Computed values

At the HSE06 level, K10NaLa9H2O18 (C2/m) shows a computed band gap of 4.02 eV.